{"compound": "amorphous In-Zn mixed oxide with a molar In-to-Zn ratio of 5:1", "system": "In atom (bonded to 5 O; 2.74 Å from the defect) at an O vacancy holding two H (charge +2; as one H on metal and a hydroxyl; the missing O was bonded to 3 In; nearest metals In at 2.0 Å, In at 2.1 Å, In at 2.3 Å, Zn at 3.4 Å and In at 3.6 Å)", "method": "r2SCAN", "remark": "not checked against measurements; a learned potential made the glass; without the cell's charged background, about 0.2 eV higher per unit of positive charge; with the core hole its sign may differ", "initial-state chemical shift of the In 1s binding energy from its mean in the defect-free film [eV]": -0.10, "change in the atom's initial-state In 1s binding energy on introducing the defect [eV]": 0.10}
{"compound": "amorphous In-Ga mixed oxide with a molar In-to-Ga ratio of 2:1", "system": "In atom (bonded to 6 O; 3.55 Å from the defect) at an O vacancy holding two H (charge 0; as two H on metals; the missing O was bonded to 2 In and 2 Ga; nearest metals Ga at 2.0 Å, Ga at 2.0 Å, In at 2.6 Å, In at 2.6 Å and Ga at 3.5 Å)", "method": "r2SCAN", "remark": "not checked against measurements; a learned potential made the glass; with the core hole its sign may differ", "initial-state chemical shift of the In 1s binding energy from its mean in the defect-free film [eV]": 0.34, "change in the atom's initial-state In 1s binding energy on introducing the defect [eV]": 0.12}
{"compound": "amorphous In-Zn mixed oxide with a molar In-to-Zn ratio of 2:1", "system": "In atom (bonded to 5 O; 3.84 Å from the defect) at an O vacancy holding one H (charge -1; as H on metal; the missing O was bonded to 3 In; nearest metals In at 1.8 Å, In at 2.0 Å, In at 3.0 Å, In at 3.5 Å and Zn at 3.5 Å)", "method": "r2SCAN", "remark": "not checked against measurements; a learned potential made the glass; it may ionize in a larger cell; metals trap two of the electrons, and in HSE06 such forms are almost never as stable as charge +1; includes a lasting rearrangement of the glass; without the cell's charged background, about 0.2 eV higher per unit of positive charge; with the core hole its sign may differ", "initial-state chemical shift of the In 1s binding energy from its mean in the defect-free film [eV]": 0.35, "change in the atom's initial-state In 1s binding energy on introducing the defect [eV]": 0.07}